{"compound": "gaseous ReO3Me", "system": "name: methyltrioxorhenium", "method": "r2SCAN-D4//ωB97X-D3(BJ)", "remark": "not checked against measurements", "adiabatic ionisation energy to the rearranged cation [eV]": 10.37, "electron affinity (vertical) [eV]": 0.81, "AEA [eV]": 1.19, "vertical detachment energy (VDE) of the anion [eV]": 1.62}